{"formula": "SiO2 on Si0.75Ge0.25(110) strained to Si", "case": "mean line of the regular Ge atoms inside the Si0.75Ge0.25 in a stack", "xc": "HSE06 ΔSCF", "remark": "one small model of the interface", "Ge 2p binding energy measured from the Si0.75Ge0.25 valence-band maximum minus that of gaseous GeH4 measured from the vacuum level [eV]": -7.93}
{"formula": "GeO2/Ge(001) system with nitrogen incorporation", "case": "mean line of the regular Ge atoms inside the amorphous GeO2 in a stack", "xc": "r2SCAN ΔSCF on HSE06 geometries", "remark": "one small model of the interface; includes this model's interface dipole", "difference of the Ge 2p binding energy from that of gaseous GeH4 (the solid's counted from the valence band maximum of Ge, and the gas's from the vacuum level) [eV]": -5.13}